[DFT-HSE06] Ba3In2Bi4 (C2/m, #12): calculated E_gap = 0.00 eV
[DFT-HSE06] MgZn3SeTe3 (R3m, #160), neutral zinc antisite on the tellurium site (Zn_Te) (site 3 of 3), 32-site supercell (remark: doubtful): cell spin magnetic moment = 0.250 μ_B, largest local magnetic moment (spin contribution) = 0.034 μ_B
[HISS+SOC] Ta2Re3W2 (Cm, #8): DOS within ~0.4 eV of E_F = 0.376 states/eV per atom
[DFT-r2SCAN] Nb2CrRuN2 (P4mm, #99), neutral nitrogen vacancy (V_N) (next to 1 Cr and 5 Nb), 24-site supercell: average outward relaxation of the first-neighbor shell around the defect = -0.030 angstrom, maximum displacement of a host atom from its unrelaxed position = 0.198 angstrom
[DFT-r2SCAN] HfZr2TiO8 (Imm2, #44): E_form = -3.66 eV/atom
[DFT-PBEsol] MgZnFe2Pd12 (I4/mmm, #139): calculated E_gap = 0.00 eV
[DFT-PBEsol] K2MgGeS4 (C2, #5): Voigt–Reuss–Hill shear modulus = 10.59 GPa, E_VRH = 28.14 GPa, VRH Poisson's ratio = 0.328, polycrystalline longitudinal sound velocity = 4.114 km s⁻¹, shear sound speed (polycrystalline) = 2.081 km s⁻¹
[r2SCAN+D3(BJ)] Ta2Sn3S2Se8 (P3m1, #156), neutral selenium vacancy (V_Se) (site 6 of 8), 45-site supercell: DOS within ~0.4 eV of E_F = 0.307 states/eV per atom
[r2SCAN+SOC] SrAuP (Immm, #71), sulfur replacing phosphorus (S_P), 1/8 substitution: DOS within ~0.4 eV of E_F = 0.129 states/eV per atom
[r2SCAN+D3(BJ)] BiIn3Sb2Te9 (P1, #1): lattice constant a = 4.280 angstrom, b = 10.58 angstrom, c = 11.30 angstrom
[DFT-PBEsol] Na2MgSnSe4 (I-4), (100) surface, 10.3 Å film: average nearest-neighbour interatomic distance = 2.628 angstrom, film thickness measured between the outermost atomic centers = 9.971 angstrom, shortest interatomic contact = 2.468 angstrom
[DFT (LDA)] MnIr2Co (I-4m2, #119), (100) slab, slab thickness = 7.3 Å (remark: doubtful: it includes the strain energy of another functional's geometry): surface energy per unit area = 3.62 J/m^2